{"formula": "F-terminated Si(100)-(2×1) (one F per dimer atom)", "case": "etch step (*Si)2(*SiF)SiF + HF(g) → (*Si)2SiF2 + *SiHF (HF breaking the Si-Si dimer bond; biaxially strained by -2%), 1.14 nm² surface cell", "xc": "transition-state theory on RPBE//r²SCAN+rVV10", "remark": "r2SCAN+rVV10 missed its lab check on barriers", "log10 of the rate of crossing the barrier in s⁻¹ (from the gas at 1 Torr, per free site, 25 °C)": -22.6, "log10 of the rate of crossing the barrier in s⁻¹ (from the gas at 1 Torr, per free site, 250 °C)": -11.7, "log10 of the rate of crossing the barrier in s⁻¹ (from the gas at 1 Torr, per free site, 600 °C)": -5.8}
{"formula": "α-cristobalite SiO2(101) with 4.9 Si-CH3 per nm²", "case": "etch step (*O)3Si(CH3) + H2O(g) → (*O)3Si(OH) + CH4(g) (H2O replacing CH3), 1.63 nm² surface cell", "xc": "transition-state theory on HSE06-D3(BJ)//r²SCAN+rVV10 with a ωB97M-V cluster correction", "remark": "r2SCAN+rVV10 missed its lab check on barriers", "log10 of the rate of crossing the barrier in s⁻¹ (from the gas at 1 Torr, per free site, 25 °C)": -33.5, "log10 of the rate of crossing the barrier in s⁻¹ (from the gas at 1 Torr, per free site, 250 °C)": -18.3, "log10 of the rate of crossing the barrier in s⁻¹ (from the gas at 1 Torr, per free site, 600 °C)": -10.2, "log10 of the rate constant of crossing the barrier in s⁻¹ (from the adsorbed state, 25 °C)": -27.9, "log10 of the rate constant of crossing the barrier in s⁻¹ (from the adsorbed state, 250 °C)": -11.0, "log10 of the rate constant of crossing the barrier in s⁻¹ (from the adsorbed state, 600 °C)": -2.0}